Compound & Symmetry & Case & Functional & Remark & Result \\
\hline
4-atom antimony cluster on the (0001) surface of ruthenium & - & no chemical reaction with the support & GGA-PBEsol & the same calculation in r2SCAN+rVV10 missed its lab check; a larger cell may hold a lower, longer shape & energy of the heaped or upright form less the flat-lying form 3.23 eV \\
Si2N2O & Cmc21 & Mn on Si's site, in its lowest form at each charge & HSE & the supercell may bias an open shell's anisotropy; not checked against measurements & ∂E^f/∂ε_biax, (001) plane, tensile ε > 0, q = -1, E_F = VBM -185 meV/%; slope of defect formation energy vs. tensile strain, uniaxial stress along [100], charge -1, Fermi level at the valence band edge -83 meV/% \\
GaInZnO₄ & R3m & Y on the Zn site, ordered approximant, net defect charge +1 e & r²SCAN & - & off-center displacement of Y 0.01 Å \\
bare TiN(100) slab & - & reaction MoOF4 → MoOF3* + F* at a full inhibitor layer of butanethiol (bound by BuSH → C4H9S* + ½ H2; 5.6 per nm²), less one molecule per cell,, lateral cell area: 1.78 nm² & optB88-vdW//r2SCAN+rVV10 & not checked against measurements; the inhibitors move aside, over an unknown barrier; the reference layer relaxed to a lower form & E(adsorbed products) − E(separated reactants) -1.99 eV \\
the first intermediate in the aqueous cleavage of the Mo-O bond of MoO2(OH)-OMoO2OH (a cluster model of MoO3) by HCl & - & 3 further explicit waters, etchant at 1 mol/L, its parts already together, a path on which the metal first binds the new group; at this point: with the bond whole and a new group other than water on the metal & ωB97M-V/SMD//B3LYP-D4 & - & Wiberg index of the scissile Mo–O bond to the leaving group 0.62; IAO net charge q(Mo) of the central atom 1.77 e; IAO charge on the leaving O -0.78 e; Wiberg bond index of the newly formed Mo–Cl bond 0.61 \\
layered hexagonal (held flat) AlN with Mg on 8.33% of the cation sites and Hf on 8.33% of the cation sites & - & stress-free, one quasi-random Al40Mg4Hf4N48 cell & LDA & not checked against measurements & energy relative to the wurtzite phase 109.2 meV per formula unit \\
gaseous CoF2 & - & name: cobalt difluoride & binary-encounter-Bethe (BEB) theory on Hartree-Fock orbitals with an ωB97M-V threshold & not checked against measurements; Hartree-Fock's electronic state may differ from DFT's & 12 eV total electron ionisation (EI) cross-section 0.0157 Å²; 15 eV total electron ionisation (EI) cross-section 0.114 Å²; 20 eV total electron ionisation (EI) cross-section 0.755 Å²; 30 eV total electron ionisation (EI) cross-section 2.19 Å²; 50 eV total electron ionisation (EI) cross-section 3.78 Å²; 70 eV total electron ionisation (EI) cross-section 4.50 Å² \\
intermediate in the gas-phase ligand-exchange reaction NbBr₅ + Al(CH₃)₃ → Nb(CH₃)Br₄ + Al(CH₃)₂Br & - & spin singlet, original and newly formed bonds coexisting & PBE0-D3(BJ)//ωB97X-D3(BJ) & not checked against measurements & enthalpy minus the summed enthalpies of the isolated reactants, all at 298 K -74.7 kJ mol⁻¹ \\
a-SiO₂ surface, OH coverage 4.1 nm⁻² & - & reaction O-H* + O-SiH3* → (O)2SiH2* + H2 (later ligand exchange; following O-H* + SiH3(NiPr2) → O-SiH3* + HNiPr2; the grafted Si is bonded to one O of the surface), 1.45 nm² slab cell & transition-state theory on ωB97M-V//r2SCAN+rVV10 with a CCSD(T) cluster correction & r2SCAN+rVV10 missed its lab check on barriers; one patch of a glass that a learned potential made & lg(k/s⁻¹) at 100 °C -7.2; lg(k/s⁻¹) at 200 °C -3.4; lg(k/s⁻¹) at 300 °C -0.9; lg(k/s⁻¹) at 400 °C 0.8 \\
free pair of neutral niobium and tungsten atoms & - & most stable electronic state found, E = 0 for the dissociated atoms & scalar-relativistic MP2 & not checked against measurements; lacks spin-orbit coupling, which matters here & V(r = 1.1 Å) 124.2 eV; V(r = 1.2 Å) 71.86 eV; V(r = 1.3 Å) 39.44 eV \\
free pair of neutral cadmium and thallium atoms & - & most stable electronic state found, E = 0 for the dissociated atoms & scalar-relativistic CCSD(T) & not checked against measurements; lacks spin-orbit coupling, which matters here & V(r = 2 Å) 4.997 eV; V(r = 2.2 Å) 2.034 eV; V(r = 2.4 Å) 0.710 eV; V(r = 2.6 Å) 0.128 eV; V(r = 2.8 Å) -0.111 eV \\
amorphous Si₃N₄ with 4.3 NH₂ and 4.3 NH per 100 Å² of surface & - & reaction MoOF4 → MoOF3* + F* at a full inhibitor layer of acetic acid (bound by AcOH + NH2* → C2H3O2* + NH3; 4.3 per nm²), less one molecule per cell,, lateral cell area: 1.16 nm² & optB88-vdW//r2SCAN+rVV10 & not checked against measurements; its edge-sharing tetrahedra may be unusually reactive; one patch of a glass that a learned potential made; other bonds change too; the slab has a lower form & E(adsorbed products) − E(separated reactants) -1.57 eV \\
monoclinic (P21/c) Hf0.5Zr0.5O2 with Y on 6.25% of the cation sites and Ta on 6.25% of the cation sites & - & clamped to the polar phase's (001) plane at 0% biaxial strain, in its own lowest orientation, one quasi-random Hf14Zr14Y2Ta2O64 cell & r2SCAN+rVV10 & - & effective coordination number of Y 6.7; mean bond length at Y sites 2.247 Å; effective coordination number of Hf 6.7; mean bond length at Hf sites 2.127 Å; effective coordination number of Zr 6.7; mean bond length at Zr sites 2.140 Å \\
hydroxylated m-HfO₂(-111) slab with 2.3 singly coordinated and 2.3 bridge-bonded OH groups per nm² of surface & - & Cl atom (in Cl5Si2; bonded to Si, and to Hf of the surface; one of 2 alike) of the adsorbed product of the step O-H* + Si2Cl6 → O-Si(SiCl3)Cl2* + HCl (SiCl3 = trichlorosilyl), adsorption density 0.76 nm⁻² & PBEsol ΔSCF on r2SCAN+rVV10 geometries & its lab check passed, but had no case like this; the product may have lower forms & Cl 2p3/2 BE (vs. E_vac of the adsorbate-free surface, one-point calibration to experiment) 204.02 eV \\
H atom transfer from adsorbed AlH₂ to the Al-terminated Al₃Ta(110) surface, leaving AlH* & - & - & RPBE//rev-vdW-DF2 & this method puts whole depositions too far uphill & surface reaction energy ΔE, each adsorbate in its own cell 0.61 eV \\
the reaction cyclo[C(CH2CH3)(SiH2)CHCHCHCH]* → (EtCp)* + SiH2* on Ni/Si-terminated NiSi(111) & - & - & rev-vdW-DF2 & not checked against measurements & surface reaction energy ΔE, each adsorbate in its own cell -0.72 eV \\
diamond cubic Si & Fd-3m & C on Si's site next to interstitial Cl, charge +1, atom: Cl with 3 Si at 2.13 to 2.76 Å, part of the defect & r2SCAN ΔSCF & such values missed their lab check, which had only other elements; one k-point can split like atoms by about 0.3 eV & Cl 2p XPS chemical shift vs. interstitial Cl (q = +1) 0.08 eV; initial-state Cl 2p binding-energy shift with respect to the Cl interstitial with charge +1 0.06 eV; core-hole screening contribution to the Cl 2p binding-energy shift with respect to the chlorine interstitial with charge +1 0.02 eV \\
CH₃CNHCH₃* -> CH₃CNHCH₂* + H* on δ-Ni₂Si(100) with Ni termination, in the b < a < c setting & - & - & RPBE//rev-vdW-DF2 & - & intrinsic activation energy of the surface step, from the adsorbed reactant 0.83 eV \\
Σ35 (513)[11-2] symmetric tilt grain boundary in diamond-cubic Ge & - & - & r²SCAN & - & radius of the largest sphere that contains no nucleus 2.84 Å \\
near-interfacial V_O in an amorphous Al₂O₃/In₃GaZn₂O₈ bilayer, both layers amorphous & - & d = 1.4 Å from interface 2 into a-In₃GaZn₂O₈, first shell 1 Ga / 2 In / 1 Zn & HSE & one site in one model; the glass itself may hold the carrier; not converged with the cell's size; a lower structure may be missing; this method missed its lab check & (+2/0) charge transition level above the VBM of amorphous In₃GaZn₂O₈ 2.18 eV; E_CBM(a-In₃GaZn₂O₈) − ε(+2/0) 0.08 eV; (+2/0) charge transition level above the VBM of amorphous Al₂O₃ 2.68 eV; E_CBM(a-Al₂O₃) − ε(+2/0) 2.76 eV \\
amorphous In₂O₃ & - & 13 O atoms (those within 4 Å of the defect) at an O vacancy (charge 0; the missing O was bonded to 4 In; nearest metals In at 1.6 Å, In at 1.8 Å, In at 2.4 Å, In at 2.5 Å and In at 3.7 Å) & r²SCAN & not checked against measurements; a learned potential made the glass & average initial-state O 1s BE shift vs. the same atoms in the defect-free cell 0.04 eV \\
Si0.5Ge0.5(100), with OH on each dimer's Si and H on its Ge, on alternate sides of the row & - & aniline adsorbed, 1.22 nm² cell & transition-state theory on HSE06-D3(BJ)//r2SCAN+rVV10 & not checked against measurements; one random arrangement of the alloy & Arrhenius activation energy of molecular desorption at 250 °C 0.72 eV; log10[k_des,mol (s⁻¹)] at 150 °C 9.0; log10[k_des,mol (s⁻¹)] at 250 °C 10.7; log10[k_des,mol (s⁻¹)] at 350 °C 11.7; log10[k_des,mol (s⁻¹)] at 450 °C 12.5 \\
InAs & - & Nb on the In site & DD-RSH-CAM & a charge may not be stable; this method missed its lab check & most positive thermodynamically stable charge state 2 e \\
interstitial H in a non-crystalline In-Ga-Zn mixed oxide (In:Ga:Zn = 2:1:2 by moles of metal) & - & +1 charge, hydroxyl H on an O linked to Zn at 2.09 Å and In at 2.20, 2.20 Å, next O at 1.65 Å from H & r²SCAN & a learned potential made the glass; this method's wavenumbers just missed their lab check & harmonic O–H stretch wavenumber 3041 cm-1; R_O-H 0.997 Å; Bader net charge on hydrogen 0.61 e \\
amorphous gallium-zinc oxide (1:1 Ga:Zn) & - & O atom (bonded to 2 Ga and 1 Zn; 1.76 Å from the defect) at interstitial H (charge -1; as a hydroxyl; nearest metals Ga at 2.4 Å, Ga at 2.5 Å, Zn at 2.5 Å, Ga at 2.7 Å and Ga at 2.9 Å) & r²SCAN & such values missed their lab check; a learned potential made the glass; metals trap two of the electrons, and in HSE06 such forms are almost never as stable as charge +1; includes a lasting rearrangement of the glass & ¹⁷O QCC (C_Q) -3.68 MHz; EFG asymmetry parameter η 0.86 \\
an isolated pair of neutral Si and Cs atoms & - & lowest electronic state found, relative to the separate atoms & scalar-relativistic ωB97M-V & not checked against measurements & V(r = 2 Å) 3.476 eV; V(r = 2.2 Å) 1.280 eV; V(r = 2.4 Å) 0.172 eV; V(r = 2.6 Å) -0.615 eV; V(r = 2.8 Å) -1.244 eV \\
gaseous GaF3(PMe3) & - & name: trifluoro(trimethylphosphine)gallium & ωB97M-V//ωB97X-D3(BJ) & - & P 3p component of the MO emptied upon vertical ionization 41 %; F 2p component of the MO emptied upon vertical ionization 28 %; C 2p component of the MO emptied upon vertical ionization 10 %; H 1s component of the MO emptied upon vertical ionization 8 %; P 3s component of the MO emptied upon vertical ionization 4 %; hole-orbital RMS radius (vertical ionisation) 2.1 Å \\
gaseous BMe2(OMe) & - & name: methoxydimethylborane & ωB97X-D3(BJ) & - & B(center)–C(ligand) distance 1.576 Å; r(B-O) 1.367 Å; θ(C–B–C) 122 °; smallest angle between B–C and B–O bonds at the same B atom 117 °; maximum C–B–O valence angle 121 ° \\
bare monoclinic WO₃(001) substrate & - & ordered monolayer of the alcohol C8H18O (R-OH → RO* + H*, R = octyl, H* on a surface anion), 3.69 × 10¹⁴ molecules/cm², 2 per cell & r2SCAN+rVV10 on rev-vdW-DF2 geometries & not checked against measurements; protons moved, so the layer isn't quite the equation's product & per-molecule reaction energy ΔE_r (from the uncoated surface and gaseous reactant, ΔE_r < 0 favorable) -1.89 eV \\
an O vacancy with added H near the interface of amorphous Al2O3 on amorphous InGa3Zn2O8 & - & 4.9 Å into the amorphous InGa3Zn2O8 from interface 1 & TASK & one site in one model; the glass itself may hold the carrier; the passivant doesn't stay bonded at the defect; includes a wider rearrangement of the stack; its depth differs with its charge; the same calculation in HSE06 missed its lab check & (+3/+1) charge transition level above the VBM of amorphous InGa₃Zn₂O₈ 2.00 eV \\
gas-phase formation of Ru(NH₂NH)F₄ and HF from RuF₅ and N₂H₄ by protonolysis & - & - & r2SCAN-D4//ωB97X-D3(BJ) & the same calculation in ωB97M-V missed its lab check on transition metals' reaction enthalpies; spin-contaminated & ΔH_rxn at 298 K -150.5 kJ mol⁻¹ \\
the gas-phase reaction SiCl(CH3)3 + Si(NH2)4 → Si(CH3)3(NH2) + SiCl(NH2)3 & - & second reactant: a molecular model of an amino group; surface modeled: silicon nitride & PBE0-D3(BJ)//ωB97X-D3(BJ) & not checked against measurements & enthalpy change at 298 K from the separated reactants to the singlet activated complex of step 1 of 2 69.7 kJ mol⁻¹ \\